Simulation summary

HfNi2Si2 on SiGe(001) / r²SCAN with HSE06 band edges (remark: this method failed its lab check) / Ec − EF at the interface: 0.73 eV / EF − Ev at the interface: 0.31 eV
Ca2N contact to 6H-SiC(0001) / r²SCAN with HSE06 band edges (remark: this method failed its lab check) / Ec − EF at the interface: 1.52 eV / EF − Ev at the interface: 1.38 eV
HfPd3 contact to AlN(0001) / r²SCAN with HSE06 band edges (remark: this method failed its lab check) / Ec − EF at the interface: 2.80 eV / EF − Ev at the interface: 2.81 eV
Pd contact to Si(110) / r²SCAN with HSE06 band edges / Ec − EF at the interface: 0.58 eV / EF − Ev at the interface: 0.53 eV [lab value: Pd on Si: Schottky barrier for electrons 0.711 eV (n-type, I-V), Schottky barrier for holes 0.488 eV (p-type, I-V)]
amorphous Ti0.6Zr0.4O2 on InGaAs2 / r²SCAN with hybrid band edges (remark: a learned potential made the glass; this method failed its lab check) / conduction-edge offset (barrier for electrons): 1.764 eV / valence-edge offset (barrier for holes): 2.683 eV
a-Ti0.6Sn0.4O2 in contact with GaN / r²SCAN with hybrid band edges (remark: a learned potential made the glass; this method failed a lab check: barrier for electrons) / conduction-edge offset (barrier for electrons): 0.344 eV
ZrGa2 on InGaAs2(110) / r²SCAN with HSE06 band edges (remark: this method failed its lab check) / Ec − EF at the interface: -0.20 eV / EF − Ev at the interface: 0.72 eV
Ni3Ge contact to 6H-SiC(000-1) / r²SCAN with HSE06 band edges (remark: this method failed its lab check) / Ec − EF at the interface: 0.77 eV / EF − Ev at the interface: 2.14 eV
RhAs contact to β-Ga2O3(100) / r²SCAN with HSE06 band edges (remark: this method failed its lab check) / Ec − EF at the interface: 1.23 eV / EF − Ev at the interface: 2.95 eV
Cu contact to GaN(000-1) / r²SCAN with HSE06 band edges (remark: this method failed its lab check) / Ec − EF at the interface: 2.39 eV / EF − Ev at the interface: 0.76 eV [lab value: Cu on GaN: Schottky barrier for electrons 0.85 eV (XPS)]
Ti2In5 contact to 6H-SiC(0001) / r²SCAN with HSE06 band edges (remark: this method failed its lab check) / Ec − EF at the interface: 1.15 eV / EF − Ev at the interface: 1.76 eV
PtSn contact to AlN(000-1) / r²SCAN with HSE06 band edges (remark: this method failed its lab check) / Ec − EF at the interface: 3.13 eV / EF − Ev at the interface: 2.47 eV
NiZn contact to 3C-SiC(110) / r²SCAN with HSE06 band edges (remark: this method failed its lab check) / Ec − EF at the interface: 0.63 eV / EF − Ev at the interface: 1.60 eV
Li contact to ZnO(0001) / r²SCAN with HSE06 band edges (remark: this method failed its lab check) / Ec − EF at the interface: -1.33 eV / EF − Ev at the interface: 3.83 eV
VCoSi contact to GaAs(100) / r²SCAN with HSE06 band edges (remark: this method failed its lab check) / Ec − EF at the interface: 0.73 eV / EF − Ev at the interface: 0.50 eV
V contact to GaN(10-10) / r²SCAN with HSE06 band edges (remark: this method failed its lab check) / Ec − EF at the interface: 0.88 eV / EF − Ev at the interface: 2.28 eV